AlBiO6Te (P312); HSE06; theoretical E_gap 3.99 eV
Al(SO4)(OH) (C2/c), (100) surface; r²SCAN; VBM depth below vacuum 8.41 eV
chalcopyrite CuInS2 (I-42d); r2SCAN+rVV10; theoretical minimum direct energy gap 0.36 eV; vs lab value: band gap = 1.54 eV (chalcopyrite)
intermetallic La2Rh3Al5(010) surface (Ibam); r²SCAN; γ_surf 1.28 J/m²
Cu3GeSe4 (I-42m); r²SCAN; formation energy of the most stable exchange antisite pair 0.93 eV
BaSr7Cr8O32 (barium strontium chromium oxide) (P1), (-111) face, no spin; r²SCAN; γ_surf 0.36 J/m²
TlCaF3 (R3m); r²SCAN; average volume per atom 17.7 Å³/atom
CaMg2Sb2 (P-3m1); r2SCANh; theoretical E_gap 1.59 eV
Al2Mg2S2Se3 (P-3m1), Mn_Mg; the study of a defect in HSE06 (with r2SCAN+rVV10's lattice and size correction); E_C − E_D (HSE06) 2.23 eV; min(E_T − E_V, E_C − E_T) for the deepest defect level in HSE06 0.21 eV
PdTe (palladium telluride) (P4_2/m), (100) face; r2SCAN+rVV10; work function φ 5.01 eV
Ag3Ge3P6Sn2 (I-43m); r²SCAN; modulus of rigidity 37 GPa; E 94 GPa
CuInMo2O8 (copper indium molybdenum oxide) (C2/c), carriers: electrons; HSE06; m_e* (HSE06, lightest direction) 1.19 mₑ; HSE06 electron effective mass along the heaviest direction 4.67 mₑ; assured DOS mass m_d* for electrons from HSE06 3.09 mₑ; HSE06 conduction-band complexity factor 2.4; assured HSE06 conduction-band complexity factor 2.4; minimum vertical separation between the two lowest conduction bands near the CBM (HSE06) 0.36 eV